Computed values

According to DFT (r2SCAN), CaPd(BO3)2 in R-3 has an electron mass m* in the basal (ab) plane of 3.4 mₑ and an electron effective mass along c of 4.2 mₑ.

At the DFT (r2SCAN) level, ClH4Rb in Pmmn shows a conduction-band effective mass along b of 0.65 mₑ, a conduction-band effective mass along a of 0.84 mₑ and an electron effective mass along c of 1.2 mₑ.

At the r²SCAN+rVV10 level, Br5Fr2Pd in P4/mmm shows an electron mass m* in the basal (ab) plane of 4.0 mₑ and an electron effective mass along c of 0.043 mₑ.

At the r²SCAN+rVV10 level, C13H16N4OS in P-1 shows a conduction-band effective mass along a of 4.4 mₑ.

At the DFT (r2SCAN) level, CEuN2 in Pnma shows a conduction-band effective mass along b of 0.53 mₑ, an electron effective mass along c of 0.67 mₑ and a conduction-band effective mass along a of 1.3 mₑ.

At the r²SCAN+U+rVV10 level, Cl3Ti in C2/m shows a conduction-band effective mass along a of 9.0 mₑ, a conduction-band effective mass along b of 15 mₑ and a conduction-band effective mass normal to the (001) plane of 15 mₑ.

According to DFT (r2SCAN), CeKLiO3 in P21/m has a conduction-band effective mass along b of 11 mₑ.

According to r²SCAN+rVV10, C12H28O4P2Se4 in P-1 has an effective electron mass at 2° to the a direction of 28 mₑ.

According to r²SCAN+rVV10, Na2Np3Te6Tl in C2/m has a conduction-band effective mass along b of 0.25 mₑ, an electron effective mass along c of 0.82 mₑ and an electron effective mass m* parallel to the reciprocal axis a* of 11 mₑ.

According to r²SCAN+U, CrLaMnO8Sr3 in Amm2 has a conduction-band effective mass along b of 0.46 mₑ and a conduction-band effective mass along a of 0.49 mₑ.

According to r²SCAN+rVV10, Rb3Te4Tl in Immm has a conduction-band effective mass along b of 0.13 mₑ, a conduction-band effective mass along a of 2.1 mₑ and an electron effective mass along c of 27 mₑ.

At the r²SCAN+rVV10 level, As2NaRbSn2 in P3m1 shows an electron mass m* in the basal (ab) plane of 0.23 mₑ and an electron effective mass along c of 0.38 mₑ.